Simulation summary

According to rev-vdW-DF2//r²SCAN+rVV10, the reaction HfCp(OMe)3 → C8H13HfO3* + H* (by C-H scission; HfCp(OMe)3 = (cyclopentadienyl)trimethoxohafnium) at a full inhibitor layer of bis(dimethylamino)dimethylsilane (bound by SiMe2(NMe2)2 → SiC4H12N* + C2H6N*; 1.3 per nm²) on bare W(110) (1.48 nm² cell) (remark: not checked against measurements) has a transition-state energy (relative to the separated reactants) of 0.92 eV, an activation barrier (from the adsorbed state) of 1.45 eV, a shift of the transition-state energy by the inhibitor (inhibited less uninhibited surface, each at its best site) of 3.59 eV and a reaction energy (from the separated reactants to the adsorbed products) of 0.17 eV.
At the rev-vdW-DF2//r²SCAN+rVV10 level, the reaction O-H* + HfCpCl3 → O-Hf(C5H5)Cl2* + HCl (HfCpCl3 = trichloro(cyclopentadienyl)hafnium) at a full inhibitor layer of (dimethylamino)trimethylsilane (bound by SiMe3(NMe2) + H* → SiC3H9* + C2H7N; 2.5 per nm²) on OH-terminated amorphous HfO$_{2}$ (6.7 OH nm⁻²) (1.19 nm² surface unit cell) (remark: not checked against measurements; from a constrained structure, not a true saddle; one patch of a glass that a learned potential made) shows a transition-state energy (relative to the separated reactants) of 0.96 eV, an activation barrier (from the adsorbed state) of 1.60 eV and a shift of the transition-state energy by the inhibitor (inhibited less uninhibited surface, each at its best site) of 1.92 eV.
At the r²SCAN+rVV10 level, the reaction O-[C5H13O2Si]* + RuCp2 → O-Ru(C5H5)* + [C5H13O2Si]C5H5 (RuCp2 = bis(cyclopentadienyl)ruthenium) at a full inhibitor layer of trimethoxy(propyl)silane (bound by Si(nPr)(OMe)3 + H* → SiC5H13O2* + CH4O; 2.8 per nm²) on OH-terminated amorphous SiO$_{2}$ (4.1 OH nm⁻²) (1.45 nm² surface unit cell) (remark: not checked against measurements; from a constrained structure, not a true saddle; one patch of a glass that a learned potential made; the slab has a lower form) shows a transition-state energy (relative to the separated reactants) of 4.79 eV and an activation barrier (from the adsorbed state) of 5.30 eV.
According to r²SCAN+rVV10, the reaction Mo(PhEt)2 → C16H19Mo* + H* (by C-H scission; Mo(PhEt)2 = bis(ethylbenzene)molybdenum) at a full inhibitor layer of (dimethylamino)trimethylsilane (bound by SiMe3(NMe2) → SiC5H14N* + ½ H2; 2.0 per nm²), less one molecule per cell, on clean Mo(110) surface (1.54 nm² surface unit cell) (remark: not checked against measurements; a structure isn't fully relaxed) has a transition-state energy (relative to the separated reactants) of -3.09 eV, a shift of the transition-state energy by the inhibitor (inhibited less uninhibited surface, each at its best site) of 0.44 eV and a reaction energy (from the separated reactants to the adsorbed products) of -3.51 eV.
At the rev-vdW-DF2//r²SCAN+rVV10 level, the reaction Ru(EtCp)(dmpd) → Ru(dmpd)* + EtCp* (Ru(EtCp)(dmpd) = (2,4-dimethylpentadienyl)(ethylcyclopentadienyl)ruthenium) at a full inhibitor layer of butanal (bound by butanal → C4H7O* + ½ H2; 5.6 per nm²) on bare TiN(100) slab (1.78 nm² surface unit cell) (remark: not checked against measurements; a surface atom is drawn up, over an unknown barrier; from a constrained structure, not a true saddle) shows a transition-state energy (relative to the separated reactants) of 6.62 eV, an activation barrier (from the adsorbed state) of 7.14 eV and a shift of the transition-state energy by the inhibitor (inhibited less uninhibited surface, each at its best site) of 6.00 eV.
According to r²SCAN on r²SCAN+rVV10 geometries, the reaction Si-N + NH3 → Si-NH2 + H-N of one molecule with one Si-N bond in Si$_{3}$N$_{4}$ glass (attack on Si bonded to 4 N, cleaving one typical 1.74 Å bond to N that links 3 Si, at 118° and 124° to that bond) (remark: barely checked against measurements; a learned potential made the glass; other bonds change too; probably about 0.2 eV too low, to judge by coupled cluster on molecules; the highest of 2 saddles; the attacked bond doesn't fully break; a higher saddle may lie on the way) has a transition-state energy (relative to the free gas and the empty glass) of 3.36 eV.
At the rev-vdW-DF2//r²SCAN+rVV10 level, the reaction Ru(EtCp)2 → C14H17Ru* + H* (by C-H scission; Ru(EtCp)2 = bis(ethylcyclopentadienyl)ruthenium) at a full inhibitor layer of butanethiol (bound by BuSH → C4H9S* + ½ H2; 6.1 per nm²) on bare Cu(111) (1.48 nm² cell) (remark: not checked against measurements; a surface atom is drawn up, over an unknown barrier; from a constrained structure, not a true saddle) shows a transition-state energy (relative to the separated reactants) of 3.00 eV, an activation barrier (from the adsorbed state) of 3.43 eV and a shift of the transition-state energy by the inhibitor (inhibited less uninhibited surface, each at its best site) of 2.66 eV.
According to r²SCAN+rVV10, the reaction AlMe3 → AlMe2* + Me* (AlMe3 = trimethylaluminium) at a full inhibitor layer of bis(dimethylamino)dimethylsilane (bound by SiMe2(NMe2)2 → SiC6H17N2* + ½ H2; 1.9 per nm²), less one molecule per cell, on clean Ru(0001) surface (1.57 nm² surface unit cell) (remark: not checked against measurements; an unconfirmed saddle) has a transition-state energy (relative to the separated reactants) of -2.25 eV.
According to HSE06-D3(BJ)//r²SCAN+rVV10, the reaction HfCl4 → HfCl3* + Cl* at a full inhibitor layer of butanethiol (bound by BuSH + OH* → C4H9S* + H2O; 5.7 per nm²) on OH-covered wurtzite CoO(0001) (5.7 bridging OH/nm²) as a model for the native oxide on Co (1.40 nm² surface unit cell) (remark: not checked against measurements; a structure isn't fully relaxed; from a constrained structure, not a true saddle) has a transition-state energy (relative to the separated reactants) of 2.68 eV, an activation barrier (from the adsorbed state) of 3.05 eV and a shift of the transition-state energy by the inhibitor (inhibited less uninhibited surface, each at its best site) of 5.65 eV.
At the rev-vdW-DF2//r²SCAN+rVV10 level, the reaction Mo(MeCp)(CO)2(NO) → Mo(MeCp)(CO)(NO)* + CO (Mo(MeCp)(CO)2(NO) = dicarbonyl(methylcyclopentadienyl)(nitrosyl)molybdenum) at a full inhibitor layer of (dimethylamino)trimethylsilane (bound by SiMe3(NMe2) + H* → SiC3H9* + C2H7N; 2.7 per nm²), less one molecule per cell, on amorphous Al2O3 with 7.2 OH per nm² (1.11 nm² cell) (remark: not checked against measurements; from a constrained structure, not a true saddle; one patch of a glass that a learned potential made; the slab has a lower form; the true top may be higher) shows a transition-state energy (relative to the separated reactants) of 0.13 eV, an activation barrier (from the adsorbed state) of 0.80 eV and a shift of the transition-state energy by the inhibitor (inhibited less uninhibited surface, each at its best site) of -0.21 eV.
At the r²SCAN+rVV10 level, the reaction Si-N + HF → Si-F + H-N of one molecule with one Si-N bond in Si$_{2}$N$_{2}$O glass (one representative 1.75 Å bond, attacked Si coordinated by 2 O and 2 N, leaving N by 3 Si at 131° and 132° to that bond) (remark: barely checked against measurements; a learned potential made the glass; probably about 0.2 eV too low, to judge by coupled cluster on molecules) shows a transition-state energy (relative to the free gas and the empty glass) of 1.23 eV and an activation barrier (from the molecule's lowest state beside the bond) of 1.61 eV.